Computed values

Calculations on hexaboron monoxide in R-3m (-0.8% uniaxial strain along [1-100]) with DFT (PBEsol) (remark: doubtful) yield a hole mass (harmonic mean over directions) of 0.547 m_e.
Calculations on TiSn3O8 in I-42m with DFT (PBE) (remark: doubtful) yield a hole mass (harmonic mean over directions) of 5.392 m_e.